Computed values

With DFT (PBEsol), we obtain for Os4Au5 (space group I4/mmm) a N(E) within ~0.2 eV of E_F of 0.819 states/eV per atom, an arithmetic mean of the Voigt and Reuss shear moduli of 81.99 GPa, a Hill-averaged Young's modulus of 221.0 GPa, a C11 of 306.6 GPa, a C12 of 185.6 GPa and a C13 of 207.6 GPa. Calculations on Ni3Li (space group I4/mmm) with DFT (PBEsol) yield a N(E) within ~0.2 eV of E_F of 1.026 states/eV per atom, a spin polarisation of the electronic states near the Fermi level of -51.58 %, a highest spin moment of any atom of 0.510 Bohr magnetons, a MAE (positive for easy axis) of 0.000 meV atom⁻¹, a uniaxial magnetocrystalline anisotropy constant K_u (positive for easy axis) of 0.006 MJ/m³ and an orbital magnetic moment of the most magnetic element of 0.036 Bohr magnetons. Calculations on YHfFe2CGe2 (space group Cm) (under 7.5 GPa pressure) with DFT (PBEsol) yield a N(E) within ~0.2 eV of E_F of 0.496 states/eV per atom. With r2SCAN meta-GGA, we obtain for TiSiGe (space group Amm2) (+1.5% biaxial (010) strain at constant perpendicular cell length) a N(E) within ~0.2 eV of E_F of 0.258 states/eV per atom, a strain energy per atom of 6.055 meV atom⁻¹ and a mean in-plane normal stress in the tension-positive convention of 4.175 GPa.